bare amorphous Al2O3, surface O atom (bonded to 2 Al, and to In of the adsorbate; 0.5 Å below the adsorbate-free surface's top heavy atom) beside intact adsorbed InMe3, coverage 0.90 per nm²
functional: r2SCAN on r2SCAN+rVV10 geometries
remark: one small patch, and a learned potential made the glass; partly dissociated, with a bond stretched by over 18%; at best metastable, as a reacted form is lower
ground-state QTAIM charge of O: -1.58 e
Bader charge of O with the core hole (hole charge included): -0.92 e

α-SnO (P4/nmm), In on Sn's site next to Y on Sn's site, charge 0, atom: O with 3 Sn at 2.20 to 2.21 Å and 1 In at 2.34 Å, 2.3 Å from the defect
functional: DFT (r2SCAN)
O Bader charge q (ground state): -1.31 e
shift in the QTAIM atomic charge of O from its value in the defect-free crystal: 0.01 e

quartz-type GeO<sub>2</sub>, Y<sub>Ge</sub>–Al<sub>Ge</sub> pair, charge 0, atom: O with 1 O at 1.50 Å, 1 Al at 1.87 Å and 1 Y at 2.26 Å, bonded to the defect's own O
functional: DFT (r2SCAN)
O Bader charge q (ground state): -0.81 e
shift in the QTAIM atomic charge of O from its value in the defect-free crystal: 0.45 e

clean Ta(110) surface, O atom (bonded to 3 Ta of the surface; one of 3 alike) of reacted O3 (split into 3 × O (on Ta)), adsorbed at an areal density of 0.81/nm²
functional: r2SCAN on r2SCAN+rVV10 geometries
remark: other products may be lower
ground-state QTAIM charge of O: -1.22 e
Bader charge of O with the core hole (hole charge included): -0.80 e
number of electrons gained by the adsorbate on core-hole formation from Bader analysis, which overestimates the charge transfer: 0.58
spread of the O 1s initial-state shifts across like atoms (highest minus lowest): 0.06 eV

(100)-oriented Si<sub>0.5</sub>Ge<sub>0.5</sub> in the 2×1 dimer reconstruction with one chemisorbed H at every dimer atom, O atom (in C4H9O; bonded to C, and to Si of the surface) of reacted tBuOH (split into C4H9O (on Si) and H (on Ge)), adsorbed at an areal density of 0.82/nm²
functional: r2SCAN on r2SCAN+rVV10 geometries
remark: one random arrangement of the alloy; other products may be lower
ground-state QTAIM charge of O: -1.39 e
Bader charge of O with the core hole (hole charge included): -0.81 e
number of electrons gained by the adsorbate on core-hole formation from Bader analysis, which overestimates the charge transfer: 0.20

ordered Hf<sub>0.5</sub>Zr<sub>0.5</sub>O<sub>2</sub> (Pc, monoclinic), Ta<sub>Hf</sub>–Si<sub>Hf</sub> pair, defect with net charge -1 in the polar orthorhombic polymorph, (001) planes occupied alternately by hafnium and zirconium
functional: DFT (r2SCAN)
QTAIM charge of a single O atom 1.4 Å away from the defect centre: -1.26 e
QTAIM charge of a single O atom 1.6 Å away from the defect centre: -1.26 e
QTAIM charge of a single O atom 2.1 Å away from the defect centre: -1.48 e
QTAIM charge of a single O atom 2.6 Å away from the defect centre: -1.32 e
QTAIM charge of a single O atom 2.7 Å away from the defect centre: -1.47 e
QTAIM charge of a single Zr atom 2.8 Å away from the defect centre: 2.66 e

hydroxylated w-ZnO(0001) with a bridging OH coverage of 5.6 nm⁻², surface O atom (bonded to H and 2 Zn; accepting an H bond from O; 0.2 Å above the adsorbate-free surface's top heavy atom) beside the adsorbed product of the step O-H* + InEt3 → O-InEt2* + C2H6, adsorbed at an areal density of 0.92/nm²
functional: r2SCAN on r2SCAN+rVV10 geometries
remark: the slab has an unscreened polarization field; the product may have lower forms
ground-state QTAIM charge of O: -1.28 e
Bader charge of O with the core hole (hole charge included): -0.81 e

Ti<sub>2</sub>AlN (P6<sub>3</sub>/mmc, hexagonal), O trapped at a vacancy of Al, O adjacent to 3 Ti
functional: DFT (r2SCAN)
O Bader charge: -1.24 e
volume of the O atom's Bader basin: 12.3 Å³

clean hexagonal La<sub>2</sub>O<sub>3</sub>(0001), surface O atom (bonded to 4 La; 0.9 Å below the adsorbate-free surface's top heavy atom) beside reacted SiCl4 (split into Cl3Si (on La and O) and Cl (on La)), adsorbed at an areal density of 0.83/nm²
functional: r2SCAN on r2SCAN+rVV10 geometries
remark: other products may be lower; a little less sure, as it converged slowly
Bader charge of O with the core hole (hole charge included): -0.85 e

hydroxylated (-111) face of monoclinic-phase HfO<sub>2</sub> bearing 2.3 terminal and 2.3 bridging OH groups per square nanometer, surface O atom (bonded to 3 Hf, and to Zr of the adsorbate; 1.5 Å below the adsorbate-free surface's top heavy atom) beside the adsorbed product of the step O-H* + O-Zr(C5H5)(NMe2)2* → (O)2Zr(C5H5)(NMe2)* + HNMe2 (earlier: ZrCp(NMe2)3 binds at O-H and loses NMe2 as HNMe2), adsorbed at an areal density of 0.76/nm²
functional: r2SCAN on r2SCAN+rVV10 geometries
remark: the product may have lower forms
ground-state QTAIM charge of O: -1.37 e
Bader charge of O with the core hole (hole charge included): -0.83 e

clean Cu(100) surface, O atom (bonded to 4 Cu of the surface) of reacted N2O (split into N2 (on Cu) and O (on Cu)), adsorbed at an areal density of 0.99/nm²
functional: r2SCAN on r2SCAN+rVV10 geometries
remark: other products may be lower
ground-state QTAIM charge of O: -1.06 e
Bader charge of O with the core hole (hole charge included): -0.76 e
number of electrons gained by the adsorbate on core-hole formation from Bader analysis, which overestimates the charge transfer: 0.71

HfSiO4 (I41/amd), P on Si's site next to a vacancy of O, charge -1
functional: DFT (r2SCAN)
QTAIM charge of a single O atom 4.6 Å away from the defect centre: -1.44 e
QTAIM charge of a single Hf atom 5.4 Å away from the defect centre: 2.72 e
QTAIM charge of a single O atom 6.2 Å away from the defect centre: -1.50 e